Simulation summary

We ran HISS on interstitial O near the interface of HfO2 on GaN(0001) (4.4 Å into the amorphous HfO2 from interface 2, the N face, (000-1), of GaN against HfO2, bonded to 3 Hf + 1 O at charge 0, bonded to 4 Hf at charge -2) (remark: one site in one model; a metastable level in HSE06; includes a wider rearrangement of the stack; not converged with the cell's size; the same calculation in HSE06 missed its lab check) and found that its transition level above valence band of GaN (0/-1) is 1.57 eV. We ran r2SCAN on r2SCAN+rVV10 geometries on 2H-stacked MoSe2 (P63/mmc) in which phosphorus substitutes for 1% of the selenium atoms (impurity density 3.2×10²⁰ cm⁻³) (bulk layered crystal, periodic array of neutral dopants, at the undoped r2SCAN+rVV10 lattice, no spin-orbit coupling) (remark: not checked against measurements) and found that its shift on doping of the lowest level into which the valence band edge splits is -0.380 eV, its spectral weight of the lowest level into which the valence band edge splits is 8 %, its shift on doping of the second-lowest level into which the valence band edge splits is 0.064 eV and its spectral weight of the second-lowest level into which the valence band edge splits is 91 %. When the reaction HF(g) → F(surface) + 1/2 H2(g) on bare Pd(111) following fluorine adsorption, 30.5 × 10¹⁴ cm⁻² F added (0.79 nm² cell) is calculated with rev-vdW-DF2//r2SCAN+rVV10 (remark: r2SCAN+rVV10 missed its lab check; a rebuilt layer, which a real surface needn't reach; its electronic state is in doubt; r2SCAN+rVV10's magnetism here may be an artefact), the mean reaction energy (from zero up to this coverage) is 0.88 eV. We ran binary-encounter-Bethe (BEB) theory on G0W0 levels//ωB97X-D3(BJ) on gaseous CF3CF=CHF (name: (Z)-1,2,3,3,3-pentafluoropropene) (remark: not checked against measurements) and found that its electron-impact ionization rate coefficient (Maxwellian electrons, kT = 2 eV) is 5.3e-17 m³/s, its electron-impact ionization rate coefficient (Maxwellian electrons, kT = 3 eV) is 6.2e-16 m³/s, its electron-impact ionization rate coefficient (Maxwellian electrons, kT = 5 eV) is 5.9e-15 m³/s and its electron-impact ionization rate coefficient (Maxwellian electrons, kT = 10 eV) is 4.5e-14 m³/s. When Ge migration by the vacancy mechanism in Ni2Si (Pnma) (on Ni's site, paired with a vacancy of Ni, axes b < a < c, rich limits set by the pure elements or spontaneous vacancies, ignoring other compounds) is calculated with optB86b-vdW on r2SCAN geometries (remark: the same calculation in r2SCAN missed its lab check; diffusion in real samples may be far faster), the activation energy of diffusion with equilibrium vacancies (Ni-rich) is 1.96 eV and the activation energy of diffusion with equilibrium vacancies (Si-rich) is 1.16 eV. We ran HSE06 on Mg on Al's site next to Mg on Al's site in wurtzite AlN (P63mc) (in its lowest form at each charge) (remark: not checked against measurements) and found that its relaxation volume (charge +1, Fermi level at the valence band top) is 11.2 Å³, its relaxation volume (charge +1, Fermi level at the conduction band bottom) is 18.2 Å³, its slope of the formation energy with tensile biaxial strain in the (001) plane (charge +1, Fermi level at the valence band top) is -176 meV/%, its slope of the formation energy with tensile strain under uniaxial stress along [100] (charge +1, Fermi level at the valence band top, minimum over orientations) is -101 meV/% and its slope of the formation energy with tensile strain under uniaxial stress along [100] (charge +1, Fermi level at the valence band top, maximum over orientations) is -32 meV/%. We ran TASK on an O vacancy near the o-Hf0.5Zr0.5O2(100)/a-Al2O3 interface (2.3 Å into the amorphous Al2O3 from interface 1, at a site bonded to 3 Al) (remark: one site in one model; a lower structure may be missing; the same calculation in HSE06 missed its lab check) and found that its transition level above valence band of orthorhombic Hf0.5Zr0.5O2 (+2/0) is 3.69 eV. We ran r2SCAN+rVV10 on wurtzite AlN with 25% Y on the cation sublattice, the Y atoms occupying only every other basal plane (stress-free, Al36Y12N48 cell, lowest unconstrained path found for polarization reversal in 48 formula units) (remark: not checked against measurements) and found that its switching barrier is 61.8 meV per formula unit. We ran B2GP-PLYP-D3(BJ)//ωB97X-D3(BJ) on the gas-phase dissociation TeCl(NHtBu) → TeCl + NHtBu (remark: not checked against measurements) and found that its bond dissociation energy at 0 K is 2.29 eV. We ran optB86b-vdW on r2SCAN geometries on Mn impurity in ditungsten carbide (P-31m) (rich limits set by the pure elements or spontaneous vacancies, ignoring other compounds) (remark: not checked against measurements; this route is in doubt) and found that its equilibrium activation energy of diffusion as an interstitial, from its most stable site (W-rich) is 4.55 eV and its equilibrium activation energy of diffusion as an interstitial, from its most stable site (C-rich) is 4.63 eV. When GaP (F-43m) with C replacing 1.56% of the Ga atoms (3.9×10²⁰ cm⁻³) (periodic array of neutral dopants, at the undoped r2SCAN lattice, no spin-orbit coupling) is calculated with TASK on r2SCAN geometries (remark: not checked against measurements), the energy of the conduction valley at L relative to the band edge (undoped host) is 0.232 eV, the change on doping in the energy of the conduction valley at L relative to the band edge is 0.088 eV and the energy of the conduction valley at Γ relative to the band edge (undoped host) is 0.797 eV. When the reactant-side complex (gas-phase ligand exchange, HfH3Cl + BH3 → HfH4 + BH2Cl) (singlet) is calculated with ωB97X-D3(BJ), the Hf-Cl distance (bond that the reaction breaks) is 2.33 Å, the Hf-Cl Mayer bond order (bond that the reaction breaks) is 1.16, the B-H distance (bond that the reaction breaks) is 1.26 Å, the B-H Mayer bond order (bond that the reaction breaks) is 0.65, the Hf-H distance (bond that the reaction forms) is 2.09 Å and the Hf-H Mayer bond order (bond that the reaction forms) is 0.32. We ran PBE0-D3(BJ)/SMD//B3LYP-D4 on the aqueous Si–O cleavage reaction between NH2OH (reacting at its O site) and Si(OSiH3)2F-OSiH3 (a molecular model of SiO2) (3 further explicit waters, etchant at 1 mol/L, associative path) (remark: this method missed its lab check) and found that its Gibbs energy barrier at 25 °C (largest rise from the reactants or any minimum reached first) is 78.3 kJ/mol and its log10 of the Eyring rate per bond in s⁻¹ (25 °C, 1 mol/L of etchant) is -0.9. When Au diffusion by exchange with a vacancy in iridium monosilicide (Pnma) (on Si's site, paired with a vacancy of Si, axes b < a < c, rich limits set by the pure elements or spontaneous vacancies, ignoring other compounds) is calculated with optB86b-vdW on r2SCAN geometries (remark: the same calculation in r2SCAN missed its lab check; diffusion in real samples may be far faster), the activation energy of diffusion with equilibrium vacancies (Ir-rich) is 2.67 eV and the activation energy of diffusion with equilibrium vacancies (Si-rich) is 3.96 eV. We ran r2SCAN on an O atom (bonded to 3 In and 1 Zn; 3.77 Å from the defect) at an O vacancy (charge +2; the missing O was bonded to 2 In and 2 Zn; nearest metals In at 2.4 Å, In at 2.5 Å, Zn at 2.5 Å, Zn at 2.9 Å and Zn at 2.9 Å) in amorphous In-Zn oxide (In:Zn = 1:3) (remark: not checked against measurements; a learned potential made the glass; without the cell's charged background, about 0.2 eV higher per unit of positive charge; with the core hole its sign may differ) and found that its initial-state O 1s binding-energy shift (relative to its element's mean in the defect-free film) is 0.01 eV and its initial-state O 1s binding-energy shift (relative to the same atom without the defect) is 0.08 eV. We ran optB88-vdW on rev-vdW-DF2 geometries on an ordered monolayer of the amine C8H19N (R-NH2 → RNH2*, R = octyl) on bare Ir(111) surface (4.49 molecules per nm², 2 per cell) (remark: not checked against measurements; a thicker slab probably binds a little more strongly) and found that its reaction energy per molecule (from the uncoated surface and the gas, negative if favourable) is -1.85 eV. When Ga on Al's site next to interstitial Cu in α-Al2O3 (R-3c) (charge 0, spin 1/2, about C3 symmetry, nucleus: Cu with 1 Ga at 2.10 Å, 6 O at 2.12 to 2.17 Å and 1 Al at 2.28 Å, part of the defect, 2.1 Å from the atom with the most spin) is calculated with PBEsol on HSE06 geometries (remark: transition-metal guests' couplings missed their lab check; this charge is never the stable one; much of the isotropic part may be the PAW potential's error; the orbital term is left out, and may be large), the isotropic ⁶³Cu hyperfine coupling a is 928 MHz. We ran r2SCAN on an O atom (bonded to 1 In and 2 Ga; 2.74 Å from the defect) at interstitial H (charge +1; as a hydroxyl; nearest metals Ga at 2.4 Å, Ga at 2.5 Å, Ga at 2.6 Å, Ga at 2.8 Å and Ga at 3.1 Å) in amorphous ternary oxide containing indium and gallium in a mole ratio of 1 to 5 (remark: not checked against measurements; a learned potential made the glass; includes a lasting rearrangement of the glass; without the cell's charged background, about 0.2 eV higher per unit of positive charge; with the core hole its sign may differ) and found that its initial-state O 1s binding-energy shift (relative to its element's mean in the defect-free film) is -0.27 eV and its initial-state O 1s binding-energy shift (relative to the same atom without the defect) is 0.01 eV. We ran r2SCAN on an excess nitrogen atom in a-Ta4N (in one cell, at the most stable site, with nearby atoms Ta 2.14, Ta 2.15, Ta 2.18, Ta 2.20, Ta 2.27, Ta 2.30 Å away) (remark: a learned potential made the glass) and found that its vibrational frequency of N in the fixed host (lowest of three modes) is 394 cm⁻¹, its vibrational frequency of N in the fixed host (middle of three modes) is 513 cm⁻¹ and its vibrational frequency of N in the fixed host (highest of three modes) is 590 cm⁻¹. We ran DD-r2SCAN on the H-W pair (H_i–W_Hf) in monoclinic hafnium oxide (P21/c) (net spin 2 μB at charge -1 and 1 μB at charge -2, in a metastable form at charge -2) (remark: the carrier changes its orbital on the way; from an extrapolated curve; such barriers missed their lab check, and real ones can be far lower) and found that its classical capture barrier from the configuration-coordinate curves (electron capture at charge -1) is 0.12 eV and its Marcus capture barrier (electron capture at charge -1) is 0.13 eV. We ran HSE06+D3(BJ) on a near-interface oxygen vacancy in the a-Al2O3/SnO(001) stack (6.0 Å into the amorphous Al2O3 from interface 1, total charge +1, reaction: H in the O vacancy → the vacancy + H on a nearby anion) (remark: one path at one site in one model; not checked against measurements) and found that its forward barrier is 2.62 eV, its reverse barrier is 0.29 eV and its reaction energy (final less initial state) is 2.34 eV. When a Mn monomer on bare MgO(100) is calculated with transition-state theory on rev-vdW-DF2 with r2SCAN+rVV10's prefactor (remark: the same calculation in r2SCAN+rVV10 missed its lab check on barriers), the rate per path of hopping in the easiest direction (25 °C) is 6000 s⁻¹, the rate per path of hopping in the easiest direction (100 °C) is 320000 s⁻¹, the rate per path of hopping in the easiest direction (250 °C) is 3e+07 s⁻¹ and the rate per path of hopping in the easiest direction (400 °C) is 3.8e+08 s⁻¹. When an added La atom in a-SrTiO3 (charge +3, mean over cells) is calculated with r2SCAN (remark: not checked against measurements; a learned potential made the glass; a lower path may be missing), the barrier to migrate 10 Å from its lowest site is 4.50 eV. We ran binary-encounter-Bethe (BEB) theory on G0W0 levels//ωB97X-D3(BJ) on gaseous Ga(NH3) (name: amminegallium) (remark: not checked against measurements) and found that its electron-impact ionization rate coefficient (Maxwellian electrons, kT = 2 eV) is 3.8e-15 m³/s, its electron-impact ionization rate coefficient (Maxwellian electrons, kT = 3 eV) is 1.2e-14 m³/s, its electron-impact ionization rate coefficient (Maxwellian electrons, kT = 5 eV) is 3.5e-14 m³/s and its electron-impact ionization rate coefficient (Maxwellian electrons, kT = 10 eV) is 9.7e-14 m³/s. We ran rev-vdW-DF2 on atomic Cl adsorbed on Al/Cu-terminated θ-CuAl2(101) (remark: this method missed its lab check) and found that its adsorption energy (negative if bound) is -3.82 eV and its formation energy (against HCl(g) and H2(g)) is -1.55 eV. We ran LAK on r2SCAN geometries on a Zn atom (bonded to 4 O; 3.62 Å from the defect) at interstitial H (charge -1; as H on metal; nearest metals Zn at 1.6 Å, Zn at 1.9 Å, Zn at 2.1 Å, Zn at 3.0 Å and Zn at 3.1 Å) in amorphous ternary oxide containing indium and zinc in a mole ratio of 1 to 5 (remark: such values missed their lab check; a learned potential made the glass; usually not the lowest form at this charge) and found that its quadrupole coupling C_Q of ⁶⁷Zn is -16.0 MHz. We ran r2SCAN on an O atom (bonded to 1 In, 1 Ga and 2 Zn; 3.53 Å from the defect) at an O vacancy (charge 0; the missing O was bonded to 1 Ga and 3 Zn; nearest metals Zn at 1.7 Å, Zn at 1.7 Å, Zn at 1.9 Å, Ga at 2.1 Å and Ga at 3.3 Å) in amorphous In-Ga-Zn oxide (In:Ga:Zn = 1:3:6) (remark: not checked against measurements; a learned potential made the glass; with the core hole its sign may differ) and found that its initial-state O 1s binding-energy shift (relative to its element's mean in the defect-free film) is 0.04 eV and its initial-state O 1s binding-energy shift (relative to the same atom without the defect) is -0.24 eV. We ran r2SCAN on diffusion of the interstitial N along the (113) twin boundary in C54 TiSi2 (with a the shortest axis and c the longest) (remark: not checked against measurements) and found that its migration barrier (along [1-10]) is 2.05 eV, its migration barrier (in the plane, perpendicular to [1-10]) is 2.06 eV, its migration barrier in the easiest direction minus the bulk's is 1.12 eV and its migration barrier in the easiest direction minus the bulk's, plus the segregation energy is -0.72 eV. We ran LAK on r2SCAN geometries on a Zn atom (bonded to 4 O; 3.28 Å from the defect) at an O vacancy holding two H (charge +2; as one H on metal and a hydroxyl; the missing O was bonded to 2 In and 1 Zn; nearest metals In at 1.8 Å, Zn at 2.5 Å, Zn at 2.7 Å, In at 2.8 Å and Zn at 3.2 Å) in amorphous oxide with a metal composition of In:Ga:Zn = 2:1:2 (remark: such values missed their lab check; a learned potential made the glass; the structure isn't a minimum in HSE06; includes a lasting rearrangement of the glass; the sign means little, as η is near 1) and found that its quadrupole coupling C_Q of ⁶⁷Zn is 11.0 MHz. We ran r2SCAN+rVV10//rev-vdW-DF2 on the elementary step OOH* + * → O2* + H* on Pt(111) (remark: the same calculation in rev-vdW-DF2 missed its lab check) and found that its activation barrier from the adsorbed reactant is 0.57 eV. We ran HSE06 on the H-vacancy pair (H_i–V_N) in beta-silicon nitride (on the N site with 3 Si neighbours at a mean 1.73 Å, net spin 1 μB at charge +1 and 0 μB at charge 0, in a metastable form at charge +1) (remark: one charge is never the lowest (negative U)) and found that its transition level above valence band (+1/0) is 0.77 eV and its transition level below conduction band (+1/0) is 5.00 eV. We ran r2SCAN on Y at an Ta site in a-TaB2 (mean over sites) (remark: a learned potential made the glass) and found that its Bader charge of Y is 1.56 e, its Bader volume of Y is 12.1 Å³, its magnetic moment of Y is 0 μB and its distance from Y to its nearest atom is 2.38 Å.